Simulation summary

We ran DFT (r2SCAN) on an O atom (bonded to 1 In, 1 Ga and 2 Zn; 3.95 Å from the defect) at interstitial H (charge +1; as a hydroxyl; nearest metals Zn at 2.6 Å, In at 2.6 Å, In at 2.6 Å, Zn at 3.0 Å and Ga at 3.0 Å) in amorphous mixed oxide of indium, gallium and zinc in the atomic proportions 2:1:1 (remark: not checked against measurements; a learned potential made the glass; without the cell's charged background, about 0.2 eV higher per unit of positive charge; with the core hole its sign may differ) and found that its initial-state O 1s binding-energy shift (relative to its element's mean in the defect-free film) is 0.71 eV and its initial-state O 1s binding-energy shift (relative to the same atom without the defect) is 0.12 eV.

We ran PBEsol on rescaled r2SCAN geometries (VASP) on B_Si at the (111) extrinsic stacking fault in cubic Si [Fd3̄m] (charge state -1, relative to its bulk site) (remark: not checked against measurements) and found that its site energy (1.2 Å from the fault's middle, in cubic stacking) is 0.010 eV, its site energy (2.0 Å from the fault's middle, in hexagonal stacking) is 0.038 eV and its site energy (5.1 Å from the fault's middle, in cubic stacking) is 0.009 eV.

We ran rev-vdW-DF2 on the reaction iPr-dad* → 2 CH3CH(CH3)NCH* on Ni(111) (iPr-dad: 1,4-diisopropyl-1,4-diazabutadiene) (remark: not checked against measurements) and found that its reaction energy (each species adsorbed separately) is -0.11 eV.

When the Vac_O-Hᵢ complex in zircon (ZrSiO₄) (charge-state-specific ground-state geometry) is calculated with DFT (r2SCAN) (remark: one charge would lose its carrier to a band; not checked against measurements), the transition level above valence band (-2/-3) is 5.33 eV, the pressure coefficient of the transition level's height above the valence band (-2/-3) is 22 meV/GPa and the pressure coefficient of the transition level's depth below the conduction band (-2/-3) is 6 meV/GPa.

We ran r2SCAN+rVV10 on zinc blende GaN with Zr on 18.8% of the cation sites and compensating vacancies on 6.25% of the cation sites (stress-free, one quasi-random Ga36Zr9N48 cell) (remark: not checked against measurements) and found that its energy relative to the wurtzite phase is 44.4 meV per formula unit.

We ran r2SCAN+rVV10 on wurtzite AlN alloyed with Mg and Ta at 25% and 12.5% of the cation sites, respectively ((0001) film, in-plane biaxial strain -1%, a single quasi-random Al₃₀Mg₁₂Ta₆N₄₈ configuration) (remark: not checked against measurements) and found that its static permittivity perpendicular to c (at fixed strain) is 8.74 and its static permittivity along c (at fixed strain) is 10.83.

When the gas-phase reaction SnH3Et → SnH4 + C2H4 is calculated with ωB97M(2)//PBE0-D3(BJ) (remark: not checked against measurements), the activation enthalpy at 298 K (one step) is 358.5 kJ/mol.

We ran RPBE on rescaled r2SCAN geometries on Br trapped at a vacancy of Ni in NiAl [Pm-3m] (Br next to 8 Al and 6 Ni, including the vacancy's formation, Br taken from HBr with release of H2, removed Ni referred to the pure element) (remark: not checked against measurements) and found that its solution energy (without zero-point energy) is 5.25 eV and its solution energy (with zero-point energy from r2SCAN) is 5.25 eV.

We ran rev-vdW-DF2 on cyclo[CH(SiCl2)CHCHCHCH] adsorbed on Si-terminated MnP-type RhSi(011) (axes b < a < c) and found that its shortest bond from adsorbate Si to surface Rh is 2.34 Å, its shortest bond from adsorbate C to surface Si is 1.94 Å, its shortest bond from adsorbate C to surface Rh is 2.41 Å, its longest Cl-Si bond length within the adsorbate is 2.14 Å, its Si-C bond length within the adsorbate is 1.89 Å and its longest C-C bond length within the adsorbate is 1.56 Å.

We ran rev-vdW-DF2 on a parallel bilayer of CdI2-type CaCl2 on InSe sliding from AbbA BcA to AbbA CaB stacking (sites lettered from the bottom, anions in capitals, strained to a common lattice) (remark: not checked against measurements; sensitive to the choice of valence shells) and found that its interlayer binding energy (in AbbA CaB stacking) is 12.08 meV/Å², its sliding barrier (out of AbbA CaB stacking) is 18.98 meV per unit cell, its sliding barrier per area (out of AbbA CaB stacking) is 1.338 meV/Å², its sliding barrier (out of AbbA BcA stacking) is 13.01 meV per unit cell and its peak interlayer shear stress (out of AbbA CaB stacking) is 285 MPa.

When the gas-phase ion-pair formation e⁻ + Hf(NMe2)3(OH) → Hf(NMe2)3⁺ + OH⁻ + e⁻ is calculated with PBE0-D3(BJ)//ωB97X-D3(BJ) (remark: not checked against measurements), the thermochemical threshold energy at 0 K is 9.26 eV.

We ran RPBE//rev-vdW-DF2 on SiCl₄ on the Ni/Si-terminated (111) surface of NiSi (remark: the same calculation in rev-vdW-DF2 missed its lab check) and found that its adsorption energy (negative if bound) is 0.24 eV and its formation energy (against HCl(g), SiH4(g) and H2(g)) is -2.51 eV.

When a pair of neutral Co and Y atoms in vacuum (head-on approach along the lowest potential curve found, at the stated c.m. energy) is calculated with scalar-relativistic r2SCAN (remark: not checked against measurements), the distance of closest approach (at 300 eV) is 0.796 Å, the distance of closest approach (at 1000 eV) is 0.591 Å and the distance of closest approach (at 3000 eV) is 0.411 Å.

When the gas-phase reaction Al(EtCp)Cl2 → Al(cyclo[C(CH2)CHCHCHCH])Cl2 + CH3 is calculated with ωB97M(2)//PBE0-D3(BJ) (remark: not checked against measurements), the reaction enthalpy at 298 K is 343.1 kJ/mol.

When HfCp(NMe2)3 adsorbed on fluorinated monoclinic ZrO2(-111), with 18.0 F per nm² (molecularly adsorbed at 0.75 per nm²) is calculated with HSE06-D3//r2SCAN+rVV10 (remark: not checked against measurements; the surface is metastable, as it has a lower form; a bond of the surface opens), the adsorption energy (negative if bound) is -1.86 eV.

When the H-loss channel forming SiH₂Si⁻ in DEA to gaseous Si₂H₃ (parent molecule: disilenyl radical) is calculated with B2GP-PLYP-D3(BJ)//ωB97X-D3(BJ) (remark: not checked against measurements), the thermochemical threshold energy at 0 K is 0.98 eV.